{"compound": "HgSnTeO6", "space_group": "P-31c, no. 163", "method": "r2SCAN shifted to the HSE06 gap", "computed E_onset − Eg [eV]": 0.85, "photon energy at which the direct absorption coefficient reaches 10 μm⁻¹ [eV]": 4.00, "direct contribution to the absorption coefficient at 589 nm [per μm]": 0.00, "ideal solar cell efficiency η (thickness L = 0.5 μm, direct absorption) [%]": 4.3}
{"compound": "Rb2Pu3ZrO12", "space_group": "Cm, no. 8", "method": "r2SCAN shifted to the HSE06 gap", "computed E_onset − Eg [eV]": 0.17, "photon energy at which the direct absorption coefficient reaches 10 μm⁻¹ [eV]": 2.33, "direct contribution to the absorption coefficient at 589 nm [per μm]": 0.00, "ideal solar cell efficiency η (thickness L = 0.5 μm, direct absorption) [%]": 17.8}
{"compound": "SrCa7Mn5Ti3O24", "space_group": "Cm, no. 8", "method": "r2SCAN+U shifted to the HSE06 gap", "computed E_onset − Eg [eV]": 0.46, "photon energy at which the direct absorption coefficient reaches 10 μm⁻¹ [eV]": 2.75, "direct contribution to the absorption coefficient at 589 nm [per μm]": 0.00, "ideal solar cell efficiency η (thickness L = 0.5 μm, direct absorption) [%]": 11.5}
{"compound": "Rb4NiSbCl12", "space_group": "Cmmm, no. 65", "method": "r2SCAN+U+rVV10 shifted to the HSE06 gap", "computed E_onset − Eg [eV]": 0.07, "photon energy at which the direct absorption coefficient reaches 10 μm⁻¹ [eV]": 1.29, "direct contribution to the absorption coefficient at 589 nm [per μm]": 11, "ideal solar cell efficiency η (thickness L = 0.5 μm, direct absorption) [%]": 28.0}
{"compound": "CsAg2(SeO3)2", "space_group": "P-1, no. 2", "method": "r2SCAN shifted to the HSE06 gap", "computed E_onset − Eg [eV]": 0.00, "photon energy at which the direct absorption coefficient reaches 10 μm⁻¹ [eV]": 0.80, "direct contribution to the absorption coefficient at 589 nm [per μm]": 4.2, "ideal solar cell efficiency η (thickness L = 0.5 μm, direct absorption) [%]": 25.4}
{"compound": "Ba4Ge2Te5Se3", "space_group": "P1, no. 1", "method": "r2SCAN+rVV10 shifted to the HSE06 gap", "computed E_onset − Eg [eV]": 0.24, "photon energy at which the direct absorption coefficient reaches 10 μm⁻¹ [eV]": 2.49, "direct contribution to the absorption coefficient at 589 nm [per μm]": 4.5, "ideal solar cell efficiency η (thickness L = 0.5 μm, direct absorption) [%]": 25.6}
{"compound": "LaCoN3", "space_group": "C2/m, no. 12", "method": "r2SCAN shifted to the HSE06 gap", "computed E_onset − Eg [eV]": 0.49, "photon energy at which the direct absorption coefficient reaches 10 μm⁻¹ [eV]": 1.93, "ideal solar cell efficiency η (thickness L = 0.5 μm, direct absorption) [%]": 17.9}
{"compound": "NdCdCr2O8", "space_group": "I-4m2, no. 119", "method": "r2SCAN+U shifted to the HSE06 gap", "remark": "4f levels left out", "computed E_onset − Eg [eV]": 0.17, "photon energy at which the direct absorption coefficient reaches 10 μm⁻¹ [eV]": 1.99, "ideal solar cell efficiency η (thickness L = 0.5 μm, direct absorption) [%]": 17.3}
{"compound": "Bi2TeSeBr2", "space_group": "P3m1, no. 156", "method": "r2SCAN shifted to the HSE06 gap + SOC", "computed E_onset − Eg [eV]": 0.02, "photon energy at which the direct absorption coefficient reaches 10 μm⁻¹ [eV]": 1.63, "direct contribution to the absorption coefficient at 589 nm [per μm]": 17, "ideal solar cell efficiency η (thickness L = 0.5 μm, direct absorption) [%]": 20.7}
{"compound": "Ca2YAgTe4", "space_group": "P2/m, no. 10", "method": "r2SCAN shifted to the HSE06 gap + SOC", "computed E_onset − Eg [eV]": 1.16, "photon energy at which the direct absorption coefficient reaches 10 μm⁻¹ [eV]": 2.66, "direct contribution to the absorption coefficient at 589 nm [per μm]": 0.66, "ideal solar cell efficiency η (thickness L = 0.5 μm, direct absorption) [%]": 12.5}
{"compound": "Tl2GeSe2S", "space_group": "C2/m", "method": "r2SCAN+rVV10 shifted to the HSE06 gap", "computed E_onset − Eg [eV]": 0.37, "photon energy at which the direct absorption coefficient reaches 10 μm⁻¹ [eV]": 2.41, "direct contribution to the absorption coefficient at 589 nm [per μm]": 0.00, "ideal solar cell efficiency η (thickness L = 0.5 μm, direct absorption) [%]": 15.5}
{"compound": "NbP2S6", "space_group": "P1, no. 1", "method": "r2SCAN+rVV10 shifted to the HSE06 gap", "computed E_onset − Eg [eV]": 0.02, "photon energy at which the direct absorption coefficient reaches 10 μm⁻¹ [eV]": 1.55, "direct contribution to the absorption coefficient at 589 nm [per μm]": 0.14, "ideal solar cell efficiency η (thickness L = 0.5 μm, direct absorption) [%]": 27.2}
{"compound": "Rb2AgCl7", "space_group": "C2/m", "method": "r2SCAN+rVV10 shifted to the HSE06 gap", "computed E_onset − Eg [eV]": 0.14, "photon energy at which the direct absorption coefficient reaches 10 μm⁻¹ [eV]": 1.97, "direct contribution to the absorption coefficient at 589 nm [per μm]": 12, "ideal solar cell efficiency η (thickness L = 0.5 μm, direct absorption) [%]": 25.3}
{"compound": "CrV2MoO6", "space_group": "R3, no. 146", "method": "r2SCAN+U shifted to the HSE06 gap", "computed E_onset − Eg [eV]": 0.16, "photon energy at which the direct absorption coefficient reaches 10 μm⁻¹ [eV]": 2.44, "direct contribution to the absorption coefficient at 589 nm [per μm]": 0.00, "ideal solar cell efficiency η (thickness L = 0.5 μm, direct absorption) [%]": 13.6}
{"compound": "HgCdS2", "space_group": "P-4m2", "method": "r2SCAN+rVV10 shifted to the HSE06 gap", "computed E_onset − Eg [eV]": 0.02, "photon energy at which the direct absorption coefficient reaches 10 μm⁻¹ [eV]": 2.51, "direct contribution to the absorption coefficient at 589 nm [per μm]": 7.7, "ideal solar cell efficiency η (thickness L = 0.5 μm, direct absorption) [%]": 32.1}
{"compound": "LiPbUS4", "space_group": "Imma", "method": "r2SCAN shifted to the HSE06 gap", "computed E_onset − Eg [eV]": 0.07, "photon energy at which the direct absorption coefficient reaches 10 μm⁻¹ [eV]": 2.27, "direct contribution to the absorption coefficient at 589 nm [per μm]": 7.7, "ideal solar cell efficiency η (thickness L = 0.5 μm, direct absorption) [%]": 28.0}